First-principles data

When the (0 1 1) orthorhombic Co$_{2}$CuGe$_{2}$ surface in Pmma, no. 51 is calculated with r²SCAN, the E$_{surf}$ is 1.5 J m⁻².

We ran r²SCAN+rVV10 on the (1 2 1) orthorhombic perovskite LaGaO$_{3}$ surface and found that its E$_{surf}$ is 1.5 J m⁻².

When the (0 2 1) monoclinic Cs$_{8}$Hg$_{7}$CrH$_{8}$F$_{48}$ surface in Cm, no. 8 is calculated with r²SCAN (remark: perhaps lowered by a distortion), the E$_{surf}$ is 0.2 J m⁻².

We ran r²SCAN+rVV10 on the (1 1 2) tetragonal CdZnTe$_{2}$ surface in P-4m2, no. 115 and found that its E$_{surf}$ is 0.4 J m⁻².

When the (1 0 0) facet of lakargiite (CaZrO$_{3}$) is calculated with r²SCAN+U, the E$_{surf}$ is 1.3 J m⁻².

When the (10-14) rhombohedral LiSr$_{3}$TaO$_{6}$ surface in R-3c, no. 167 is calculated with r²SCAN, the E$_{surf}$ is 1.1 J m⁻².

We ran r²SCAN on the (1 0 1) tetragonal ZnGaAlTe$_{4}$ surface in I-4, no. 82 and found that its E$_{surf}$ is 0.4 J m⁻².

When the (11-22) hexagonal Ni$_{2}$Ga surface in P6$_{3}$/mmc, no. 194 (spin-paired calculation) is calculated with r²SCAN, the E$_{surf}$ is 2.0 J m⁻².

We ran r²SCAN+rVV10 on the (210) surface of ThWGe2 in Pnma and found that its E$_{surf}$ is 1.4 J m⁻².

We ran PBEsol on the (1 0 0) orthorhombic Lu$_{3}$Pd$_{2}$Ga$_{9}$ surface in Immm, no. 71 and found that its E$_{surf}$ is 1.2 J m⁻².

We ran PBEsol on the (1 0 0) tetragonal LaPt$_{2}$Al$_{2}$ surface in P4/nmm, no. 129 and found that its E$_{surf}$ is 1.3 J m⁻².

When the (01-12) rhombohedral ErTi$_{2}$Fe$_{9}$ surface in R-3m, no. 166 is calculated with r²SCAN, the E$_{surf}$ is 2.3 J m⁻².

We ran r²SCAN+rVV10 on the (201) surface of Sc4ZrO in C2/c and found that its E$_{surf}$ is 1.7 J m⁻².

When the (1 1 1) orthorhombic Zr$_{2}$Al$_{3}$ surface in Fdd2, no. 43 is calculated with r²SCAN+rVV10, the E$_{surf}$ is 2.1 J m⁻².

We ran r²SCAN on the (111) surface of ScCo2Ge in Fm-3m and found that its E$_{surf}$ is 1.9 J m⁻².

When the (10-11) rhombohedral Li$_{4}$TaNb$_{3}$O$_{12}$ surface in R3, no. 146 is calculated with r²SCAN+rVV10, the E$_{surf}$ is 1.4 J m⁻².

We ran r²SCAN on the (10-10) trigonal Cu$_{4}$ZnAl$_{5}$ surface in P-3m1, no. 164 and found that its E$_{surf}$ is 1.3 J m⁻².

When the (0 0 1) monoclinic ZrTiSe$_{4}$ surface in P2/m, no. 10 is calculated with r²SCAN+D4, the E$_{surf}$ is 0.1 J m⁻².

We ran r²SCAN on the (1 0 0) tetragonal Bi$_{2}$ZnO$_{4}$ surface in P4/ncc, no. 130 and found that its E$_{surf}$ is 0.1 J m⁻².

When the (02-21) rhombohedral Ba$_{3}$Sn$_{2}$ surface in R-3, no. 148 is calculated with r²SCAN+rVV10, the E$_{surf}$ is 0.6 J m⁻².

We ran r²SCAN on the (100) surface of sulvanite-type Cu3TaS4 in P-43m (remark: may be polar) and found that its E$_{surf}$ is 0.7 J m⁻².

When the (1 1 1) tetragonal AgCu$_{2}$SbSe$_{4}$ surface in I-42m, no. 121 is calculated with r²SCAN+rVV10, the E$_{surf}$ is 0.5 J m⁻².

When the (1 1 2) tetragonal Ag$_{16}$Mg$_{7}$SnGe$_{8}$O$_{32}$ surface in I-4, no. 82 is calculated with r²SCAN, the E$_{surf}$ is 0.8 J m⁻².

We ran r²SCAN on the (1 0 9) tetragonal Fe$_{4}$Co$_{5}$ surface in I4/mmm, no. 139 and found that its E$_{surf}$ is 2.7 J m⁻².